Computed values

Within DLPNO-CCSD(T)/CBS//B3LYP-D4 plus ωB97M-V/SMD solvation with no outer waters, the substitution step from [TeOF2(OH)3]⁻ to [TeOF3(OH)2]⁻ in water (HF consumed, H2O released) (remark: not checked against measurements, and ωB97M-V/SMD's mean absolute error on binding constants is 8.1 log units) is found to have a log10 of the equilibrium constant at 25 °C of 3.7.